crystal & case & method & remark & result \\
\hline
cleavage of the Si–O bond in Si(OH)$_{2}$F-OH by aqueous HF$_{2}$⁻ & extra explicit waters: 3, etchant: 1 M, mechanism: associative & DLPNO-CCSD(T)/CBS//B3LYP-D4 plus ωB97M-V/SMD solvation & this method missed its lab check & Gibbs free energy of activation ΔG‡ at 25 °C for the greatest climb from the reactants or any previously reached minimum 35.6 kJ/mol; lg(k/s⁻¹) per bond from Eyring theory at 25 °C and c(etchant) = 1 mol/L 6.5 \\
aqueous-phase reaction of NH$_{3}$ with SiH(SiH$_{3}$)$_{2}$-SiH$_{3}$ (Si cluster model) that breaks the Si-Si bond & extra explicit waters: 3, etchant: 1 M, mechanism: direct (no adduct), path: alternative to the lowest found & r²SCAN-D4/SMD//B3LYP-D4 & this method missed its lab check; rough, as a constrained structure stands in for a saddle & Gibbs free energy of activation ΔG‡ at 25 °C for the greatest climb from the reactants or any previously reached minimum 153.9 kJ/mol \\
aqueous cleavage of the Si-O bond of Si(OH)2(O⁻)-OSiH3 (a cluster model of SiO2 in an alkali) by OH⁻ & extra explicit waters: 3, etchant: 1 M, mechanism: associative & r²SCAN-D4/SMD//B3LYP-D4 & this method missed its lab check; continuum solvation is poor at so high a charge & Gibbs free energy of activation ΔG‡ at 25 °C for the greatest climb from the reactants or any previously reached minimum 55.9 kJ/mol; lg(k/s⁻¹) per bond from Eyring theory at 25 °C and c(etchant) = 1 mol/L 3.0 \\
aqueous cleavage of the Si-H bond of Si(SiH3)(PH2)(OH)-H (a cluster model of silicon with phosphorus) by water & associative mechanism, in pure water, 3 extra water molecules treated explicitly & PBE0-D3(BJ)/SMD//B3LYP-D4 & this method missed its lab check & Gibbs free energy of activation ΔG‡ at 25 °C for the greatest climb from the reactants or any previously reached minimum 86.3 kJ/mol; log10 k (Eyring, per bond, k in s⁻¹, 25 °C, pure water) -2.3 \\
aqueous-phase reaction of HF$_{2}$⁻ with GeH(GeH$_{3}$)(OH)-GeH$_{3}$ (Ge cluster model) that breaks the Ge-Ge bond & direct reaction in 1 M etchant without forming an adduct, 3 extra explicit solvent waters & ωB97M-V/C-PCM//B3LYP-D4 & this method missed its lab check; ωB97M-V's barriers for Ge and SiGe are far above those from measured etch rates & Gibbs free energy of activation ΔG‡ at 25 °C for the greatest climb from the reactants or any previously reached minimum 121.1 kJ/mol; lg(k/s⁻¹) per bond from Eyring theory at 25 °C and c(etchant) = 1 mol/L -8.4 \\
wet-chemical scission of the organosilicate low-k model compound SiF$_{3}$–CH$_{3}$ at its Si–C bond by OH⁻ plus N(CH$_{3}$)$_{4}$⁺ in aqueous medium & associative reaction path, 1 M etchant as a preformed complex, 3 added explicit waters & LC-ωPBE-D3(BJ)/SMD//B3LYP-D4 & this method missed its lab check & Gibbs free energy of activation ΔG‡ at 25 °C for the greatest climb from the reactants or any previously reached minimum 146.5 kJ/mol; decadic logarithm of the Eyring–Polanyi rate per bond in s⁻¹ at 25 °C with the pre-formed etchant complex at 1 mol dm⁻³ -12.9 \\
Si-N cleavage reaction in silicon nitride wet etching by aqueous H$_{2}$F$_{3}$⁻ (model cluster Si(NHSiH$_{3}$)$_{3}$-NH$_{2}$) & extra explicit waters: 3, etchant: 1 M, mechanism: associative & LC-ωPBE-D3(BJ)/SMD//B3LYP-D4 & this method missed its lab check; ωB97M-V's Si-N barriers are far below those from measured etch rates & Gibbs free energy of activation ΔG‡ at 25 °C for the greatest climb from the reactants or any previously reached minimum 31.7 kJ/mol; lg(k/s⁻¹) per bond from Eyring theory at 25 °C and c(etchant) = 1 mol/L 7.2 \\
reaction of aqueous HF with Si(GeH$_{3}$)(OH)$_{2}$-H (a cluster model of SiGe) that breaks the Si-H bond & microsolvated by 3 extra waters, 1 mol/L etchant, associative route, not the most favorable path found & ωB97M-V/SMD//B3LYP-D4 & this method missed its lab check; a structure keeps a stray imaginary mode & Gibbs free energy of activation ΔG‡ at 25 °C for the greatest climb from the reactants or any previously reached minimum 71.6 kJ/mol \\